Computed values

Sb_{S} (site 1 of 7) in NbW3S7Se (P3m1, #156) (site fraction 1/21) was studied in GFN1-xTB (tight binding) (remark: doubtful: the average over energy may be far from the value at the Fermi level itself, and can even change the other way), where its average DOS within approximately ±0.4 eV of the Fermi level equals 0.351 states/eV per atom. As substituting for N (next to 1 Hf and 5 Ti) in HfTi3N2 (Amm2) (1 in 8) was studied in r2SCAN, where its average DOS within approximately ±0.4 eV of the Fermi level equals 0.476 states/eV per atom. Within PBEsol, Pb_{Li} in Li2CuP (P63/mmc, #194) (site fraction 1/16) is found to have an average DOS within approximately ±0.4 eV of the Fermi level of 0.119 states/eV per atom. Neutral C_{i} in Ge7C (C2/m, #12) (supercell size: 32 atoms) was studied in PBE, where its average DOS within approximately ±0.4 eV of the Fermi level equals 0.178 states/eV per atom. Neutral V_{C} in LaB5C (P4mm, #99) (supercell size: 56 atoms) was studied in r2SCAN, where its average DOS within approximately ±0.4 eV of the Fermi level equals 0.179 states/eV per atom. Within optB88-vdW, Ti12AlIn3N4 (Im-3m, #229) is found to have an average DOS within approximately ±0.4 eV of the Fermi level of 1.034 states/eV per atom. Within r2SCAN, O_{N} (site 3 of 3) in HfNb5N6 (P-6m2, #187) (with 5.56% oxygen) is found to have an average DOS within approximately ±0.4 eV of the Fermi level of 0.234 states/eV per atom. Neutral V_{B} (site 1 of 3) in hP12-WB2 (P63/mmc, #194) (supercell size: 48 atoms) was studied in PBEsol, where its average DOS within approximately ±0.4 eV of the Fermi level equals 0.296 states/eV per atom.